Computed values

r2SCAN meta-GGA run on Ti3FeAs2 (P-4m2) finished: mass per unit volume = 6.40 g cm⁻³, decomposition energy ΔEd (compound minus competing phases) = 45 meV per atom, cohesive energy (E_coh) = 4.88 eV atom⁻¹, electronic density of states at the Fermi level N(EF) = 0.58 per eV per atom
r2SCAN meta-GGA run on LiPd2Bi (Fm-3m) finished: mass per unit volume = 10.38 g cm⁻³, decomposition energy ΔEd (compound minus competing phases) = 0 meV per atom, cohesive energy (E_coh) = 3.44 eV atom⁻¹, electronic density of states at the Fermi level N(EF) = 0.41 per eV per atom
r2SCAN meta-GGA run on hexagonal Cd3Tb (P63/mmc, no. 194) finished: mass per unit volume = 8.89 g cm⁻³, decomposition energy ΔEd (compound minus competing phases) = -23 meV per atom, electronic density of states at the Fermi level N(EF) = 0.46 per eV per atom
r2SCAN meta-GGA run on orthorhombic CdMgSeS (Pna21, no. 33) finished: mass per unit volume = 4.00 g cm⁻³, decomposition energy ΔEd (compound minus competing phases) = 48 meV per atom, cohesive energy (E_coh) = 3.24 eV atom⁻¹
OFR2 run on L10 PtNi (P4/mmm, no. 123) finished: mass per unit volume = 16.32 g cm⁻³, electronic density of states at the Fermi level N(EF) = 1.17 per eV per atom
r2SCAN meta-GGA run on hexagonal Ta31Li32SbO64 (P-6m2, no. 187) finished: mass per unit volume = 9.47 g cm⁻³, decomposition energy ΔEd (compound minus competing phases) = 44 meV per atom, cohesive energy (E_coh) = 6.30 eV atom⁻¹
r2SCAN+rVV10 run on orthorhombic VTl3O4 (Imm2, no. 44) finished: mass per unit volume = 8.01 g cm⁻³, decomposition energy ΔEd (compound minus competing phases) = -32 meV per atom, cohesive energy (E_coh) = 4.61 eV atom⁻¹
r2SCAN meta-GGA run on tetragonal ZnCeGeO (P4/nmm, no. 129) finished: mass per unit volume = 7.00 g cm⁻³, decomposition energy ΔEd (compound minus competing phases) = -17 meV per atom, cohesive energy (E_coh) = 4.81 eV atom⁻¹, electronic density of states at the Fermi level N(EF) = 0.32 per eV per atom